First-principles data

According to HSE, Fe on Ga's site next to Li on Ga's site in wurtzite GaN [P63mc] (charge -1, spin 3, about Cs symmetry) (remark: a state with opposed spins is lower; not HSE06's ground state) has a spin population summed over all Fe atoms of 4.11 electrons, a spin population summed over all Ga atoms of 0.09 electrons, a spin population summed over all Li atoms of 0.03 electrons and a spin population summed over all N atoms of 1.77 electrons.